Simulation summary

According to r2SCAN ΔSCF, an interstitial Cu atom in zinc blende SiGe (#216) (an ordered alloy, charge +1, atom: Si with 4 Ge at 2.40 to 2.44 Å and 1 Cu at 2.46 Å, 2.5 Å from the defect) (remark: such values missed their lab check; one k-point can split like atoms by about 0.3 eV; the frozen core may make Si's shifts 10 to 20% too large) has a final-state contribution to the Si 2p core-level shift relative to the perfect crystal of -0.02 eV.
At the TASK on r2SCAN geometries level, GaAs:Hf (F-43m, N_Hf = 6.9×10²⁰ cm⁻³, 3.12% of Ga sites) (without spin-orbit coupling, periodic arrangement of neutral dopant atoms, undoped bulk r2SCAN cell dimensions) (remark: not checked against measurements) shows a Hf character at the bottom of the conduction band of 0.1 % and a conduction band edge spin splitting (minority minus majority) of 0.011 eV.
According to r2SCAN-D4//ωB97X-D3(BJ), the gas-phase dissociative electron attachment e⁻ + SbH(iPr)2 → SbH(iPr) + iPr⁻ (remark: not checked against measurements) has a thermochemical threshold at 0 K of 2.34 eV.
At the r2SCAN+rVV10 level, (2×1)-reconstructed Ge(100) with one H on every dimer atom after H→Cl exchange of 1.6 per nm² (in-plane supercell area: 1.28 nm2) (remark: this method missed its lab check on level shifts) shows an E_VBM − E_vac for the upper half of the slab of -5.49 eV and a vacuum-referenced CBM projected on the upper half of the slab of -4.11 eV.
According to r2SCAN with half a core hole, an O atom (neighbours Ga at 1.80 Å (which has 4 O), Ga at 1.85 Å (4 O), In at 2.24 Å (6 O); 1.92 Å from the defect) at an O vacancy (charge +2; the missing O was bonded to 3 Ga; nearest metals Ga at 2.2 Å, Ga at 2.5 Å, Ga at 2.6 Å, Ga at 2.8 Å and Ga at 3.1 Å) in a-In-Ga-O (cation ratio In:Ga = 2:1) (broadening of 1 eV, energy axis shifted so the ZnO peak matches experiment) (remark: such values missed their lab check; a learned potential made the glass; the structure isn't a minimum in HSE06) has an O K-edge onset energy (σ = 0.25 Mb) of 532.54 eV, a centre of gravity of the oxygen K-edge X-ray absorption spectrum over 528–548 eV of 539.22 eV, a X-ray absorption peak energy Ep (O K edge, 1st of 4 peaks) of 534.6 eV, an E_peak (O K-edge XAS, 2nd of 4 peaks) of 538.1 eV, an O K-edge XANES peak position (peak 3 of 4) of 544.2 eV and an O K-edge XAS peak position (4th of 4 peaks) of 546.2 eV.
According to binary-encounter-Bethe (BEB) theory on G0W0 levels//ωB97X-D3(BJ), gaseous Zn(OtBu)2 (name: bis(tert-butoxo)zinc) (remark: not checked against measurements) has a kiz (Maxwellian, Te = 2 eV) of 5.1e-16 m³/s, a kiz (Maxwellian, Te = 3 eV) of 4.6e-15 m³/s, a kiz (Maxwellian, Te = 5 eV) of 3.3e-14 m³/s and a kiz (Maxwellian, Te = 10 eV) of 1.8e-13 m³/s.
At the DD-PBE0 on HSE06 geometries level, C at the Al position complexed with Zr at the Al position in sapphire (aluminum oxide) (charge -1, spin 1/2, about C1 symmetry, nucleus: Al with 6 O at 1.81 to 1.97 Å, 2.68 Å from the atom with the most spin) (remark: this charge is never the stable one) shows a quadrupole coupling constant CQ(²⁷Al) of -2.92 MHz and a ∫(ρ↑ − ρ↓) dV over the atom's Voronoi cell of 0.013 electrons.
According to r2SCAN, an extra W atom in porous organosilicate glass (SiCOH) with two methyl groups to three Si (charge 0, mean over cells' lowest sites) (remark: the glass is a bond-switching model) has an atoms-in-molecules (AIM) charge on W of 1.76 e and a M_tot of 0.7 μ_B.
At the r2SCAN level, an ordered alloy with tellurium at a site fraction x = 1/8 on the nitrogen sublattice of AlN (aluminum nitride) (#186) (B4 parent lattice, cell formula Al8N7Te, cell symmetry P3m1, total charge 0, tensile axis [0001], uniaxial stress conditions) (remark: the structure may change to another form before the highest stress) shows a lateral strain in the [2-1-10] direction at 19.6% elongation of -1.6 %, a lateral strain in the [2-1-10] direction at 20% elongation of -1.6 %, a lateral strain in the [2-1-10] direction at 20.6% elongation of -1.6 %, a lateral strain in the [2-1-10] direction at 21.2% elongation of -1.6 % and a lateral strain in the [2-1-10] direction at 22.5% elongation of -1.6 %.
At the r2SCAN level, a Ga atom (bonded to 4 O; 3.04 Å from the defect) at an O vacancy holding one H (charge +1; as H on metal; the missing O was bonded to 1 Ga and 3 Zn; nearest metals Zn at 1.7 Å, Zn at 2.1 Å, Zn at 2.2 Å, Ga at 3.0 Å and Zn at 3.4 Å) in amorphous Ga-Zn oxide (Ga:Zn = 1:5) (remark: such values missed their lab check; a learned potential made the glass) shows a ⁷¹Ga C_Q of 24.6 MHz and an asymmetry parameter of the nuclear quadrupole interaction of 0.25.
At the r2SCAN+rVV10//rev-vdW-DF2 level, solid Rh(C10H16)(C5Me5) (C10H16 has SMILES CC1=C(C)C(C)C(C)=C1C) (molecular crystal, space group Pbca, 8 formula units per primitive cell) (remark: the same calculation in rev-vdW-DF2 missed its lab check on differences between like compounds) shows an electronic sublimation energy (no vibrational corrections) of 110.9 kJ mol⁻¹ and a sublimation enthalpy at 298 K from the static energy with a −2RT correction of 105.9 kJ mol⁻¹.
According to optB88-vdW//rev-vdW-DF2, the reaction Ru(Me-amd)2(CO)2* → Ru(Me-amd)2(CO)* + CO* on Ru(0001) precovered with 5.0 O per nm² (1.59 nm² cell, Me-amd: N,N'-dimethylacetamidinate) (remark: the same calculation in rev-vdW-DF2 missed its lab check on clean surfaces' barriers) has a transition-state energy relative to the adsorbed reactant of 0.48 eV and an ETS − E(gas-phase reactant) of -3.28 eV.
According to RPBE//rev-vdW-DF2, the elementary step *SiH3I → *SiH2I + *H over Sc/Si-terminated ScSi(010) (lattice parameters ordered c < a < b) (remark: a pose with a barely broken bond is lower; the path may rise further; the barrier may be far too high, as the path may not begin at the reactant's lowest pose; it probably has a faster way to split; only an estimate, as no saddle converged) has a transition-state energy relative to the adsorbed reactant of 0.92 eV.
According to harmonic transition-state theory on r2SCAN+rVV10//rev-vdW-DF2, the reaction Ni(tmeda)Cl2* + O* → Ni(CH3N(CH3)CH2CHN(CH3)CH3)Cl2* + OH* on Ni(111) (tmeda: tetramethylethylenediamine) (remark: the same calculation in rev-vdW-DF2 missed its lab check on barriers; the barrier may be far too high, as the path may not begin at the reactant's lowest pose; only an estimate, as no saddle converged) has a log10 of the forward rate constant in s⁻¹ at 200 °C, per site at unit coverages of -6.9, a log10 of the forward rate constant in s⁻¹ at 300 °C, per site at unit coverages of -3.5, a log10 of the forward rate constant in s⁻¹ at 400 °C, per site at unit coverages of -1.1 and a 300 °C reverse rate constant per site at unit coverages, log10(k/s⁻¹) of -9.2.
At the r2SCAN level, polar Pca2₁ HfO2 containing Y on 6.25% of cation sites together with compensating O-site vacancies on 1.56% of O sites ((111) layer under equibiaxial strain of -2%, one Hf30Y2O63 special quasi-random cell, domain-wall-free switching with interchange of spacer and polar sublayers) (remark: the same calculation in r2SCAN+rVV10 missed its lab check; real films switch at far lower fields) shows a forward intrinsic coercive field (maximum-slope estimate from the switching path) of 11.2 MV/cm and a theoretical intrinsic coercivity from the steepest slope of the polarization-reversal path, backward of 10.1 MV/cm.
At the r2SCAN on HSE06 geometries level, Al at the Si position complexed with C on the Si site in 4H-silicon carbide (4H polytype, charge 0, spin 1/2, on the quasi-cubic site of Si and the quasi-cubic site of Si, about C1 symmetry, nucleus: C with 3 Si at 1.85 to 1.87 Å and 1 Al at 1.96 Å, 3.26 Å from the atom with the most spin) shows a ∫(ρ↑ − ρ↓) dV over the atom's Voronoi cell of 0.083 electrons.
At the HSE06 level, a Mg vacancy in rock salt magnesia (total magnetic moment 3 μB for q = +1 and 2 μB for q = 0) (remark: the carrier changes its orbital on the way; from an extrapolated curve; such barriers missed their lab check, and real ones can be far lower) shows a classical activation energy for hole capture at charge 0, from the CC diagram of 0.09 eV and a Marcus barrier height for hole trapping at the defect with charge 0 of 0.09 eV.
At the r2SCAN+rVV10 level, the reaction O-H* + AlMe3 → O-AlMe2* + CH4 (first ligand exchange) on hydroxylated rutile SnO2(110), with 4.7 terminal OH and 4.7 bridging OH per nm² (1.29 nm² cell) (remark: not checked against measurements; other bonds change too; sensitive to the slab's thickness) shows an E_ads before reaction (negative = bound) of -1.35 eV, a reaction energy from separated reactants to separated products of -3.00 eV, a reaction energy ΔE, separated reactants → adsorbed products (before desorption) of -3.20 eV and a desorption energy of the gaseous product of 0.20 eV.
At the r2SCAN ΔSCF level, an In atom (neighbours O at 2.11, 2.14, 2.25, 2.30 and 2.47 Å; H at 1.84 Å; nearest metal In at 3.15 Å; 1.84 Å from the defect) at an O vacancy with one H 2.1 Å away (charge -1; as H on metal; the missing O was bonded to 3 In and 1 Zn; the metals nearest to the vacant site are Zn at 1.7 Å, In at 1.7 Å, In at 2.1 Å, In at 2.6 Å and Zn at 3.6 Å) in amorphous In-Ga-Zn oxide (In:Ga:Zn = 2:1:2) (remark: not checked against measurements; a learned potential made the glass; it may ionize in a larger cell; metals trap two of the electrons, and in HSE06 such forms are almost never as stable as charge +1; without the cell's charged background, about 0.2 eV higher per unit of positive charge) shows a XPS chemical shift ΔEb of the In 3d level relative to its mean in the defect-free film of -0.26 eV.
According to rev-vdW-DF2, the reaction MoO2Cl2* → MoO2Cl* + Cl* on Mo(110) precovered with 10.7 O per nm² (1.12 nm² cell) (remark: this method missed its lab check on clean surfaces' barriers; the layer has a lower arrangement that the search missed; the saddle has no imaginary mode on a rigid slab; the layer rearranges into a higher form than its reference, and a lower one may exist; DFT didn't follow the whole path) has an ETS − E(gas-phase reactant) of -2.66 eV and a transition-state energy relative to that on the clean surface, both referenced to the gas phase of 1.83 eV.
At the r2SCAN+rVV10 level, polar Pca2₁ HfO2 with cation-site Y and anion-site H fractions of 6.25% and 3.12% respectively (fully relaxed at zero stress, one Hf30Y2O62H2 special quasirandom structure, uniform switching path that exchanges the polar and spacer layers) shows an average displacement of the anions with respect to the cations of 0.555 angstrom and an average effective charge carried by an anion during switching of -1.91 e.
At the ωB97M-V//r2SCAN+rVV10 level, SiMe3Cl adsorbed on GaN(10-10), with one NH2 on each top Ga and one H on each top N (associative (non-dissociative) adsorption at 1.01 nm⁻²) (remark: not checked against measurements) shows an electronic adsorption energy ΔE_ads, exothermic negative of -0.48 eV.
At the rev-vdW-DF2 level, Cl adatom on Ir(111) already carrying 4.8 AlCl species/nm² (periodic surface cell of 1.03 square nanometres) shows a net QTAIM charge on the adsorbate of -0.37 e, an adsorbate-induced work function change of -0.01 eV and a harmonic ν_max of the adsorbate of 221 cm^-1.
According to r2SCAN+rVV10 with HSE06 band edges, an interstitial Mg atom in antimonselite (antimony triselenide) (chemical potentials referenced to the elemental phases) (remark: a lower state may be missing; not checked against measurements) has a defect formation energy at mid-gap of -1.51 eV and a favored charge state for the Fermi level at the gap center of 2 e.